First-principles data

Compound & Space group & System & Functional & Remark & Result \\
\hline
Si$_2$H$_6$* dissociating to SiH$_3$SiH$_2$* + H* on Co/Si-terminated CoSi(100) at 2.6 acac/nm² & - & 1.56 nm² cell, acac: acetylacetonate & harmonic transition-state theory on optB88-vdW//rev-vdW-DF2 & the same calculation in rev-vdW-DF2 missed its lab check on clean surfaces' barriers; the surface itself rearranges; the layer rearranges into a higher form than its reference, and a lower one may exist; it may split as it lands & 200 °C forward rate constant, log10(k/s⁻¹) 10.2; 300 °C forward rate constant, log10(k/s⁻¹) 10.7; 400 °C forward rate constant, log10(k/s⁻¹) 11.1 \\
CoAl & Pm-3m & free-standing 1.74 nm diameter [110] nanowire, 84 atoms per repeat, as Al42Co42 & RPBE on rescaled PBEsol geometries & this method missed its lab check on elements' work functions & work function 4.19 eV \\
an intermediate of the gas-phase ligand exchange HfH(CH3O)3 + BH3 → HfH2(CH3O)2 + BH2OCH3 & - & singlet, with both the old and the new bonds & r²SCAN-D4//ωB97X-D3(BJ) & not checked against measurements & H − H(separated reactants) at 298 K -130.8 kJ/mol \\
CH$_3$CH$_2$OH* dissociation to CH$_2$CH$_2$OH* + H* on CO/Mo(110) with 10.7 CO species/nm² & - & slab cell with a surface area of 1.12 nm² & harmonic transition-state theory on r²SCAN+rVV10//rev-vdW-DF2 & the same calculation in rev-vdW-DF2 missed its lab check on clean surfaces' barriers; the barrier may be too high, as the path starts above the reactants' lowest state & 200 °C forward rate constant, log10(k/s⁻¹) 2.5; 300 °C forward rate constant, log10(k/s⁻¹) 4.2; 400 °C forward rate constant, log10(k/s⁻¹) 5.4; base-10 logarithm of the per-site reverse rate constant in s⁻¹ at 300 °C and unit coverages 4.2; log10 of the reactive sticking coefficient at 300 °C, neglecting site blocking by the layer -8.2 \\
gaseous Zr(tBu)(OMe)3 & - & name: (tert-butyl)trimethoxozirconium & r²SCAN-D4//ωB97X-D3(BJ) & not checked against measurements; the ion is at best metastable & electron affinity (adiabatic) -0.20 eV; E(neutral) − E(anion) at the anion's equilibrium geometry 0.71 eV \\
monoclinic InGaZnO$_4$ & P2/m & Li$_{Zn}$–W$_{In}$ center, Ga and Zn ordered in rows, charge +1, spin 1/2, on the In site with 6 O at a mean 2.19 Å, about C1 symmetry, nucleus: Ga with 5 O at 1.84 to 2.11 Å, 3.6 Å from the atom with the most spin & DD-PBE0 on HSE06 geometries & sensitive to the k-mesh & C$_Q$(⁶⁹Ga) 25.1 MHz; net spin within the atom's Voronoi cell 0.003 electrons \\
amorphous In-Ga-Zn oxide (In:Ga:Zn = 3:2:1) & - & In atom (bonded to 5 O; to 6 O without the defect; 2.33 Å from the defect) at an O vacancy holding two H (charge +2; as one H on metal and a hydroxyl; the missing O was bonded to 2 In and 2 Ga; nearest metals Ga at 1.7 Å, In at 2.3 Å, In at 2.4 Å, Ga at 2.6 Å and In at 3.5 Å) & DFT-r2SCAN & such values missed their lab check, which had only other elements; a learned potential made the glass & QCC C_Q for In-115 -209 MHz; quadrupolar asymmetry 0.59 \\
cubic AlAs & F-43m & biaxial tension, ε$_{xx}$ = ε$_{yy}$, σ$_{zz}$ = 0, z ⊥ (100) & DFT-r2SCAN & - & ΔV/V$_0$ at 12% biaxial strain 9.1 %; ΔV/V$_0$ at 14% biaxial strain 10.0 %; ΔV/V$_0$ at 16% biaxial strain 10.9 %; ΔV/V$_0$ at 18% biaxial strain 11.4 %; ΔV/V$_0$ at 20% biaxial strain 10.7 %; ΔV/V$_0$ at 22% biaxial strain 9.6 % \\
vapor-phase conversion of MoOCl$_3$ and SiCl$_3$ into MoOCl$_2$ and SiCl$_4$ by an abstraction mechanism & - & - & PW6B95-D3(BJ)//ωB97X-D3(BJ) & the same calculation in ωB97M-V missed its lab check on activation energies & ΔH‡(298 K) relative to separated reactants on the triplet surface -51.4 kJ/mol \\
cubic Si & Fd-3m & interstitial ruthenium atom at a 90° Shockley partial dislocation, Burgers vector 1/6⟨112⟩, line along ⟨110⟩, glide plane (111), core structure: glide set, with the single-period reconstruction, one defect per 15.4 Å of line & HSE06 on r²SCAN geometries & not checked against measurements & ground-state charge of the core-segregated defect with E$_F$ at the middle of the band gap 0.00 e; stable q (bulk site, E$_F$ − E$_V$ = E$_g$/2) 0.00 e; charge transition level ε(+1/0) in the bulk, relative to the VBM 0.12 eV; charge transition level ε(0/-1) in the bulk, relative to the VBM 1.14 eV \\
monoclinic ZrO$_2$ & P2$_1$/c & Si$_{Zr}$–Y$_{Zr}$ center, charge 0, spin 1/2, about C1 symmetry, nucleus: Zr with 7 O at 2.05 to 2.27 Å, 2.27 Å from the atom with the most spin & r²SCAN on HSE06 geometries & a lower, rearranged state exists; the isotropic part is numerically unsure by about 3 MHz; the isotropic part lacks core polarization; in a test radical the isotropic part was over 25% off the all-electron value & a$_{iso}$(⁹¹Zr) 6.05 MHz \\
Ru(0001) (clean) & - & band of the symmetric Ru-C stretch of CH3 bonded to three Ru (2 modes per cell) at the reacting site before the step AlMe2* → AlMe* + Me* (earlier: AlMe3 monomer dissociates at its bond to Me), 1.0 nm² per periodic cell & rev-vdW-DF2 & not checked against measurements; one Me had left the Al atom beforehand, which the equation doesn't show; other bonds also changed, which the equation doesn't show & out-of-plane IR intensity per cell 0.5 km/mol \\